Simulation summary

| compound | symmetry | functional | result |
|---|---|---|---|
| AgCoCr4Se8 | F-43m | r²SCAN | μ_0M_s 0.35 T; spin polarization at EF 52 % |
| Ba₂AgAs | Fm-3m, no. 225 | r2SCAN+rVV10 | per-atom electron population of the occupied As(4p) states 4.8; DOS-weighted average of E − E_VBM over occupied As 4p states -1.54 eV |
| YHfRu₂ | P4/mmm, no. 123 | r²SCAN | nearest-neighbour Hf–Ru distance 2.86 Å; nearest-neighbour Y–Ru distance 2.86 Å |
| KCoAu₃(CN)₆ | P312, no. 149 | r²SCAN | B/G 3.00; vl 3.33 km s⁻¹; shear-wave speed cs 1.60 km s⁻¹; Debye-averaged speed of sound 1.80 km s⁻¹; Debye temp. 203 K; minimum lattice thermal conductivity κ_min 0.52 W/m-K |